Q: What does HSE06@PBE give for orthorhombic Sb2Se3 in Pnma, No. 62 (+0.75% equibiaxial strain in (100))?
A: The theoretical band gap is 1.2 eV.
Experiment gives unstrained Sb2Se3 (Pnma) a band gap of 1.15 eV.

Q: What does PBEsol give for monoclinic RhCo2 in C2/m, No. 12?
A: The theoretical band gap is 0.0 eV.

Q: What does PBEsol+D3(BJ) give for Ag2ClI in R-3m?
A: The theoretical band gap is 0.5 eV.

Task: estimate the HSE06 result for cubic SrHfO3.
Answer: theoretical band gap 5.3 eV
Experimentally, it has a band gap of 6.1 eV (cubic perovskite).